DFT results

A neutral O interstitial in Co2NiSi6 (C2/m) (36-atom cell, from the pure elements) was studied in DFT (LDA) (remark: doubtful: it includes the strain energy of another functional's geometry), where its energy of formation equals -1.8 eV.